Calculated properties

1. hexagonal La2O3 (P-3m1), Hf on La's site next to a vacancy of O, charge -3, spin 1, on the O site with 4 La at a mean 2.39 Å, about Cs symmetry, nucleus: La with 6 O at 2.38 to 3.01 Å, with the most spin: PBEsol on HSE06 geometries (remark: hardly checked against measurements for such a metal; the ground state is unsure; the orbital term is left out, and may be large; the isotropic part lacks core polarization) isotropic hyperfine constant a_iso of ¹³⁹La 38.8 MHz, anisotropic ¹³⁹La hyperfine coupling constant b (A∥ = a + 2b) -5.23 MHz